Simulation summary

| Compound | Method | Remark | Result |
|---|---|---|---|
| trigonal La$_2$O$_3$(0001)/wurtz-stannite AgCd$_2$GaS$_4$(010) | r2SCAN+rVV10 with HSE06 band edges | - | VBO (La$_2$O$_3$ relative to AgCd$_2$GaS$_4$) -0.896 eV; CBO (La$_2$O$_3$ relative to AgCd$_2$GaS$_4$) 2.15 eV |
| trigonal BaMg$_2$As$_2$(0001)/tetragonal Nd$_2$O$_2$Te(103) | r2SCAN+rVV10 with HSE06 band edges | 4f levels left out | VBO (BaMg$_2$As$_2$ relative to Nd$_2$O$_2$Te) 0.318 eV; CBO (BaMg$_2$As$_2$ relative to Nd$_2$O$_2$Te) -0.281 eV |
| tetragonal CaMoO$_4$(101)/orthorhombic Ca$_2$SiO$_4$(110) | r2SCAN+rVV10 with HSE06 band edges | - | VBO (CaMoO$_4$ relative to Ca$_2$SiO$_4$) -2.00 eV; CBO (CaMoO$_4$ relative to Ca$_2$SiO$_4$) -3.11 eV |
| P-43m Cu3TaS4(110) on Fm-3m BaF2(110) | r2SCAN+rVV10 with HSE06 band edges | - | VBO (Cu$_3$TaS$_4$ relative to BaF$_2$) 4.33 eV; CBO (Cu$_3$TaS$_4$ relative to BaF$_2$) -1.66 eV |
| rhombohedral CaGa$_2$As$_2$(11$\bar{2}$0)/cubic InP(110) | r2SCAN+rVV10 with HSE06 band edges | - | VBO (CaGa$_2$As$_2$ relative to InP) 1.53 eV; CBO (CaGa$_2$As$_2$ relative to InP) 0.546 eV |
| cubic LaAlO$_3$(100)/tetragonal Ba$_4$As$_2$O(001) | r2SCAN+rVV10 with HSE06 band edges | - | VBO (LaAlO$_3$ relative to Ba$_4$As$_2$O) -3.57 eV; CBO (LaAlO$_3$ relative to Ba$_4$As$_2$O) 0.163 eV |
| rhombohedral GeTe(11$\bar{2}$0)/hexagonal MoTe$_2$(0001) | r2SCAN+rVV10 with HSE06 band edges | - | VBO (GeTe relative to MoTe$_2$) 0.463 eV; CBO (GeTe relative to MoTe$_2$) -0.0407 eV |
| α-BaCu$_2$S$_2$(001)/tetragonal BaTiO$_3$(210) | r2SCAN+rVV10 with HSE06 band edges | - | VBO (BaCu$_2$S$_2$ relative to BaTiO$_3$) 2.43 eV; CBO (BaCu$_2$S$_2$ relative to BaTiO$_3$) 1.18 eV |
| C2/c LaNbO4(22-1) on I4/mcm TlInSe2(100) | r2SCAN+rVV10 with HSE06 band edges | - | VBO (LaNbO$_4$ relative to TlInSe$_2$) -2.71 eV; CBO (LaNbO$_4$ relative to TlInSe$_2$) 1.60 eV |
| orthorhombic antiperovskite Sr$_3$SiO(100)/cubic BaZrO$_3$(110) | r2SCAN+rVV10 with HSE06 band edges | - | VBO (Sr$_3$SiO relative to BaZrO$_3$) 4.55 eV; CBO (Sr$_3$SiO relative to BaZrO$_3$) 0.554 eV |
| Pm-3m BaZrO3(100) on R-3m Bi2Se3(0001) | r2SCAN+rVV10 with HSE06 band edges | - | VBO (BaZrO$_3$ relative to Bi$_2$Se$_3$) -0.751 eV; CBO (BaZrO$_3$ relative to Bi$_2$Se$_3$) 3.71 eV |
| monoclinic TiS$_3$(10$\bar{1}$)/cubic SrTiO$_3$(110) | r2SCAN+rVV10 with HSE06 band edges | - | VBO (TiS$_3$ relative to SrTiO$_3$) 1.75 eV; CBO (TiS$_3$ relative to SrTiO$_3$) -0.499 eV |